DFT results

amorphous InGaZnO$_4$ cooled from the melt at 3 K/ps, O atom (bonded to 2 Ga and 1 Zn; 3.37 Å from the defect) at an O vacancy holding one H (charge +1; as H on metal; the missing O was bonded to 1 Ga and 3 Zn; nearest metals Ga at 1.8 Å, Zn at 1.9 Å, Zn at 2.9 Å, Zn at 3.1 Å and Ga at 3.3 Å) / HSE06 on r2SCAN geometries (remark: such values missed their lab check; a learned potential made the glass; includes a lasting rearrangement of the glass) / ¹⁷O quadrupole coupling constant (C_Q) 4.78 MHz
polar Pca2₁ phase of Hf$_{0.5}$Zr$_{0.5}$O$_2$ with 12.5 cat.% Gd and compensating vacancies on 3.12% of O sites, (001) film at +2% biaxial strain, one quasi-random Hf14Zr14Gd4O62 cell, single domain, axis 1 the long one and 3 along the polarization as counted from fluorite / r2SCAN+rVV10 (remark: not checked against measurements) / C$_{44}$ 73 GPa / C$_{55}$ 53 GPa / C$_{66}$ 86 GPa